{"compound": "ZB Al₀.₇₅Sc₀.₂₅N containing 12.5% gadolinium (cation basis)", "system": "stress-free, one quasi-random Al30Sc12Gd6N48 cell", "method": "DFT (r2SCAN)", "remark": "not checked against measurements", "E − E_wz [meV per formula unit]": 112.5}
{"compound": "the gas-phase reaction Ga(nBu)Cl2 → GaHCl2 + C4H8", "system": "C4H8: 1-butene", "method": "PBE0-D3(BJ)", "magnitude of the imaginary frequency at the transition state [1/cm]": 753, "transition-state C-H bond length (bond being broken) [angstrom]": 1.720, "transition-state Ga-C bond length (bond being broken) [angstrom]": 2.059, "d_TS(Ga-H), forming bond [angstrom]": 1.657}
{"compound": "an adlayer of PF3 on Co/Si-terminated CoSi2(110)", "system": "1.21 nm² cell", "method": "rev-vdW-DF2", "Φ at 5.8 adsorbates per nm² [eV]": 5.57, "average Bader charge per adsorbate at a coverage of 5.8 nm⁻² [e]": -0.09}
{"compound": "pristine molybdenum (110) substrate", "system": "C atom (bonded to H, 2 C and Ru; one of 4 alike) of intact adsorbed tricarbonyl(1,3-cyclohexadiene)ruthenium, coverage 0.89 per nm²", "method": "r2SCAN ΔSCF on r2SCAN+rVV10 geometries", "remark": "not checked against measurements; a charge-transfer final state, so the main line may lie higher", "core-level C 1s binding-energy shift (relative to C bonded to H, 2 C and Ru in gaseous Ru(chd)(CO)3, 1.43, 1.51 and 2.22 Å from its heavy neighbours, after adding the adsorbate-free surface's work function) [eV]": -1.48, "final-state (screening) part of the C 1s shift (relative to C bonded to H, 2 C and Ru in gaseous Ru(chd)(CO)3, 1.43, 1.51 and 2.22 Å from its heavy neighbours, after adding the adsorbate-free surface's work function) [eV]": -2.11}